First-principles data

Ba₂CN₂I₂ (space group C2/m, #12), (010)-oriented surface, slab thickness = 7.1 Å by vdW-DF2 → ionisation energy 5.19 eV
Sc₆Ru₅Co (space group Immm, #71), neutral antisite Co on the Ru sublattice (Co_Ru) (site 2 of 3), vs. pure elements, 24 atoms/cell by r²SCAN → formation enthalpy 0.62 eV
Ti2Mn3Si (space group P63/mmc), neutral Mn vacancy, 36-atom cell by HSE03 → density of states within about 0.4 eV of the Fermi energy 0.650 states/eV per atom
La2AgP2O (space group C2/m), (110) surface, 12.1 Å film by MS0 (remark: doubtful: it includes the strain energy of another functional's geometry) → E_surf 1.03 J/m2
GaSbSe₂Te (space group P3m1, #156) by r²SCAN-L → density of states within about 0.4 eV of the Fermi energy 0.151 states/eV per atom
NaGeP (space group R3m) by PBEsol+SOC → calculated max. energy gap near E_F 0.584 eV, calculated energy gap between occupied and unoccupied states 0.584 eV
YCoAl₅ (space group P4/mmm, #123), substitutional Fe impurity at the Co site (Fe_Co), 25% Fe substitution by r²SCAN → cell parameter a 4.182 Å, c 6.845 Å, average distance from the dopant site to its 8 nearest neighbors 2.440 Å, lattice volume change on a per-atom basis 0.223 %
RbSO₂H (space group C2/m, #12), substitutional F impurity at the O site (F_O) (site 2 of 3), 1 out of 16 by SCAN0 → calculated energy gap between occupied and unoccupied states 3.385 eV, total magnetic moment per cell 1 μB, largest on-site spin moment 0.240 μB
In₆AlAs₅Sb₂ (space group P1, #1), neutral interstitial Cu (Cuᵢ), 28-atom simulation cell by PBEsol+D3 → calculated energy gap between occupied and unoccupied states 0.000 eV
LaHCl₂ (space group R3m, #160), freestanding sheet, 3-layer by rVV10 (remark: doubtful) → ionisation energy 7.70 eV
CaMgSb (space group I4/mmm, #139) by r²SCAN → E_f -0.87 eV per atom
NbNi₅ (space group F4̄3m, #216), neutral Nb vacancy (V_Nb), 24-atom simulation cell by r²SCAN → average displacement of first-nearest-neighbor atoms away from the defect site 0.022 Å, maximum change in position of a host atom 0.088 Å
SrMo₂S₆ (space group C2/m, #12) by r²SCAN (remark: doubtful) → hole effective mass (harmonic mean over directions) 0.618 m₀
Cd₆Te₅Se (space group I222, #23) by MACE-MPA-0 (machine-learned potential) → transverse sound velocity v_t of the polycrystalline aggregate 1.639 km/s, Debye temperature Θ_D from the average sound velocity 173.6 K
Sc₁₅Mo₃N₁₆F₂ (space group C2, #5), mid pair by r²SCAN → minimum distance between the two fluorine atoms 4.417 Å
RbCl₂F (space group P4/mmm, #123), (110)-oriented surface, slab thickness = 16.8 Å by EV93 → ionisation energy 5.93 eV
Ba4ZrRu3O12 (space group R-3m) by HSE06 (remark: doubtful) → calculated VBM–CBM gap 0.96 eV
LaY₂Fe₄Ni₅ (space group C2, #5) by BEEF-vdW (remark: doubtful: it includes the strain energy of another functional's geometry) → ΔH_mix relative to LaY₂Ni₉ (R3̄m) and LaY₂Fe₉ (R3̄m) 19.48 meV/atom
In₆AlN₇ (space group R3m, #160), substitutional Ge impurity at the N site (Ge_N) (site 5 of 7), 3.57% Ge substitution by r²SCAN (remark: doubtful: the moment doesn't fit the electron count, so bands are partly filled on this k-mesh) → calculated energy gap between occupied and unoccupied states 0.000 eV
Hf₂PtNiSi₂ (space group R3m, #160), (112̄0)-oriented surface, slab thickness = 10.4 Å by HSE06 → electron affinity χ 3.85 eV
orthorhombic nickel germanide (space group Pnma, #62), (010)-oriented surface, slab thickness = 6.9 Å by MACE-MPA-0 (machine-learned potential) → E_surf 1.34 J/m2
TiW₇ (space group Im3̄m, #229) by r²SCAN → density of states within about 0.4 eV of the Fermi energy 0.430 states/eV per atom
Pd₅Zn₂Si (space group Pbam, #55), (100)-oriented surface, slab thickness = 8.1 Å by r²SCAN → calculated VBM–CBM gap 0.00 eV
Ba3HfSn2O9 (space group P-3m1) by HSE06 → E_f -2.67 eV per atom